| Crystal | Symmetry | Case | Functional | Remark | Result |
|---|---|---|---|---|---|
| InNbS4 | R-3m | at 5 GPa | GGA-PBE | doubtful | DOS near EF (about ±0.2 eV) 0.480 states/eV per atom |
| Ge5C7 | Cm | biaxial ε∥ = -2.25%, (010) plane | r²SCAN | - | DOS near EF (about ±0.4 eV) 0.115 states/eV per atom; energy relative to the unstrained structure 5.743 meV per atom; mean in-plane normal stress in the tension-positive convention -4.813 GPa |